First-principles data

DFT-r2SCAN gives the (100) surface of Zr2MoGe2 (P4/mbm) (13.6 Å film) a computed band gap of 0.00 eV.
PET-OMAD-S (machine-learned potential) predicts that CaY4Pt5 (No. 123) has a shear modulus (Hill average) of 37.99 GPa, a Young's modulus (Hill average) of 101.0 GPa, an elastic constant C11 of 146.1 GPa, an elastic constant C12 of 78.28 GPa, an elastic constant C13 of 74.29 GPa and an elastic constant C33 of 143.1 GPa.
vdW-DF3-opt2 predicts that the (11-20) facet of Cs4HgP2 (No. 166) (9.2 Å thick layer) (remark: doubtful: the gap is so narrow that the bands may be crossed or inverted) has a computed band gap of 0.12 eV.
DFT-PBEsol gives the (10-10) surface of Ru3Ir2Co (P-3m1) (9.2 Å film) a surface energy of 3.20 J/m².
DFT-HSE06 predicts that Sb at the S position (2-fold site) in NaBS2 (No. 167) (1 out of 24) has a lattice constant a of 15.32 Å, a lattice constant c of 7.609 Å, a mean distance from the doped site to its 2 nearest neighbours of 2.199 Å and a change in volume per atom of 2.792 %.
DFT-PBEsol predicts that PdAl3 (No. 11) has a lattice constant a of 3.237 Å, a lattice constant b of 8.250 Å and a lattice constant c of 4.930 Å.
DFT-r2SCAN gives NiAg2Cu5 (Pmmm) a density of states within about 0.4 eV of the Fermi level of 0.417 states/eV per atom.
SOGGA predicts that the (100) facet of NaMg2AlSe4 (No. 121) (9.4 Å thick layer) has an ionization energy of 5.48 eV.
DFT-PBEsol predicts that Sc2Ni2Si (No. 15) has a lowest optical phonon at the zone centre (negative if imaginary) of 121.8 cm⁻¹.
DFT-r2SCAN predicts that V3Mo4 (I4/mmm) has a formation energy of -0.14 eV per atom.
DFT-HSE06 gives Cu3P2O8 (R3) (remark: not the ground state; doubtful) a computed widest gap near the Fermi level of 3.372 eV.
DFT-HSE06 predicts that a neutral Mo-on-Ir antisite defect in ZrTiMoIr (No. 216) (periodic cell with 32 atoms) has a density of states within about 0.4 eV of the Fermi level of 0.618 states/eV per atom.
rev-vdW-DF2 gives the (010) facet of Sr2ScNbO6 (No. 14) (8.5 Å thick layer) an electron affinity of 3.26 eV.
DFT-HSE06 gives the (10-10) facet of CoIn6Bi2 (No. 189) (13.8 Å thick layer) a work function of 4.25 eV.
rev-vdW-DF2 gives a (11-20)-oriented slab of NiAuSnSb (film thickness ~10 Å, plane indexed on the ordered lattice, Ge replacing the outermost Sn atoms) a density of states within about 0.2 eV of the Fermi level of 0.536 states/eV per atom.
DFT-PBEsol predicts that a neutral vacancy on the La sublattice (13-fold site) in La4Ni3Sb8 (No. 115) (periodic cell with 30 atoms) has a density of states within about 0.4 eV of the Fermi level of 0.612 states/eV per atom.
r2SCAN+D4 predicts that a neutral vacancy on the O sublattice (3-fold site) in K3CaHP2O8 (No. 12) (supercell size: 30 atoms, reference: pure elements) has a formation energy of 5.13 eV.
r2SCAN+rVV10 gives the (10-10) facet of V2ZnN (No. 194) (5.0 Å thick layer) a density of states within about 0.2 eV of the Fermi level of 0.817 states/eV per atom.
DFT-PBEsol gives Zr3NbBi (No. 12) a computed band gap of 0.00 eV.
DFT (LDA) predicts that a neutral N interstitial in Hf2Te3 (R-3) (30-atom cell) has a density of states within about 0.4 eV of the Fermi level of 0.458 states/eV per atom.
DFT-r2SCAN gives the (100) facet of HfNb2Ga2 (No. 127) (10.5 Å thick layer) a surface energy of 2.64 J/m².
DFT-HSE06 predicts that RhPdBi4 (No. 123) has a volume of 25.3 Å³ per atom.
HSEsol gives CuTa2O6 (No. 44) a hole mass (harmonic mean over directions) of 1.425 m_e and a largest spin moment on one atom of 0.744 μB.
DFT-r2SCAN predicts that the (100) surface of Sc2PdZn6 (C2/m) (9.0 Å film) has a density of states within about 0.2 eV of the Fermi level of 0.539 states/eV per atom.
DFT-HSE06 gives a neutral Mg interstitial in Ca2MgNi4Sb3 (P-4m2) (30-atom cell) a density of states within about 0.4 eV of the Fermi level of 0.303 states/eV per atom.
DFT-PBEsol gives VNbO4 (Pmma) a volume of 17.6 Å³ per atom.
AM05 gives Zn at the Ag position in AgNi2AsO6 (No. 146) (1 out of 4) (remark: doubtful: it includes the strain energy of another functional's geometry) a substitution energy of -3.01 eV.
BEEF-vdW predicts that Si at the Ga position (9-fold site) in Gd4PdGa12 (No. 229) (1 out of 24) (remark: doubtful: it includes the strain energy of another functional's geometry) has a substitution energy of 0.27 eV.
DFT-r2SCAN gives Nb at the Ti position in TiCo4Au (No. 216) (1 out of 4) (remark: doubtful) a density of states within about 0.4 eV of the Fermi level of 0.945 states/eV per atom, a spin polarisation near the Fermi level of -53.47 % and a largest spin moment on one atom of 1.815 μB.
WC predicts that P at the O position (site 2 of 3) in BaV2O6 (No. 12) (1 out of 36) has a net spin moment of the cell of 1 μB and a largest spin moment on one atom of 0.787 μB.
r2SCAN+SOC predicts that Re at the Ti position in L21 TiCu2Al (1 out of 8) has a density of states within about 0.4 eV of the Fermi level of 0.488 states/eV per atom.
r2SCAN+rVV10 predicts that a neutral Mo-on-Se antisite defect (site 3 of 5) in Mo4S2Se5Te (No. 156) (periodic cell with 36 atoms) has a mean outward shift of the defect site's first shell of neighbours of -0.101 Å and a largest shift of a host atom of 0.122 Å.